InGaZnO4 quenched into the amorphous state at 3 K ps⁻¹, O atom (bonded to 1 In and 2 Ga; 2.86 Å from the defect) at an O vacancy holding two H (charge 0; as two H on metals; the missing O was bonded to 1 In, 1 Ga and 1 Zn; nearest metals Zn at 2.1 Å, In at 2.1 Å, Zn at 2.7 Å, Ga at 3.0 Å and Ga at 3.1 Å) by HSE06 on r2SCAN geometries (remark: such values missed their lab check; a learned potential made the glass; the sign means little, as η is near 1) => quadrupole coupling C_Q of ¹⁷O 3.69 MHz